First-principles data

crystal & space group & functional & result \\
\hline
SrCu & P63/mmc & r²SCAN+rVV10 & average Bader volume per Sr atom 34.8 Å³; average Bader volume per Cu atom 26.4 Å³ \\
PuVCl5 & P21/m & r²SCAN+U+rVV10 & average Bader volume per Pu atom 19.3 Å³; average Bader volume per V atom 11.6 Å³; average Bader volume per Cl atom 28.7 Å³ \\
rhombohedral Ca$_3$Ir$_7$B$_2$ & R-3m & r²SCAN & average Bader volume per Ca atom 12.1 Å³; average Bader volume per Ir atom 19.7 Å³; average Bader volume per B atom 6.7 Å³ \\
monoclinic Ca$_2$Tc$_3$O$_8$ & C2/m & r²SCAN & average Bader volume per Ca atom 12.2 Å³; average Bader volume per Tc atom 10.7 Å³; average Bader volume per O atom 13.5 Å³ \\
triclinic C$_5$H$_6$N$_2$NiO$_6$ & P-1 & r²SCAN+U+rVV10 & average Bader volume per Ni atom 8.8 Å³; average Bader volume per C atom 7.6 Å³; average Bader volume per O atom 15.9 Å³; average Bader volume per N atom 11.6 Å³; average Bader volume per H atom 2.6 Å³ \\
CsPdPuCl6 & P312 & r²SCAN+U & average Bader volume per Cs atom 39.4 Å³; average Bader volume per Pd atom 16.0 Å³; average Bader volume per Pu atom 20.5 Å³; average Bader volume per Cl atom 33.1 Å³ \\
orthorhombic Tl$_2$CaInBr$_5$ & Cmc2$_1$ & r²SCAN+rVV10 & average Bader volume per Tl atom 32.9 Å³; average Bader volume per Ca atom 13.7 Å³; average Bader volume per In atom 33.4 Å³; average Bader volume per Br atom 39.0 Å³ \\
hexagonal TbAgPb & P6$_3$mc & r²SCAN & average Bader volume per Tb atom 19.3 Å³; average Bader volume per Ag atom 23.8 Å³; average Bader volume per Pb atom 31.3 Å³ \\
monoclinic SnGe$_2$S$_6$ & C2/c & r²SCAN+rVV10 & average Bader volume per Sn atom 18.1 Å³; average Bader volume per Ge atom 12.8 Å³; average Bader volume per S atom 29.2 Å³ \\
monoclinic Cu$_2$Ag$_3$In$_4$ & C2/m & r²SCAN & average Bader volume per Cu atom 14.8 Å³; average Bader volume per Ag atom 19.6 Å³; average Bader volume per In atom 22.2 Å³ \\
orthorhombic CuCNH$_2$S$_2$ & P2$_1$2$_1$2$_1$ & r²SCAN & average Bader volume per Cu atom 13.9 Å³; average Bader volume per C atom 8.4 Å³; average Bader volume per N atom 15.0 Å³; average Bader volume per H atom 3.2 Å³; average Bader volume per S atom 24.6 Å³ \\
tetragonal Y$_2$Pd$_3$Ga$_4$Al & P-4m2 & r²SCAN & average Bader volume per Y atom 16.1 Å³; average Bader volume per Pd atom 22.7 Å³; average Bader volume per Ga atom 18.1 Å³; average Bader volume per Al atom 10.9 Å³ \\